compound; system; method; remark; OH binding energy (positive = bound) vs. the free radical, charge state 0 before and after [eV]; binding energy (positive if bound) relative to a free OH radical, Fermi level at the VBM of Si₀.₇₅Ge₀.₂₅ [eV]; Eb (>0 bound, free OH radical reference) at midgap EF of Si₀.₇₅Ge₀.₂₅ [eV]; OH binding energy (positive = bound), free-radical reference, Fermi level at the bottom of the Si₀.₇₅Ge₀.₂₅ conduction band [eV]
a Si dangling bond (backed by three O) with added OH near the interface of SiO2 on Si0.75Ge0.25(001) strained to Si; 3.6 Å into the amorphous SiO2 from interface 2; HISS; "one site in one model; the site was built around H, so may be tight; a lower structure may be missing; not checked against measurements"; 5.98; 5.97; 5.98; 5.98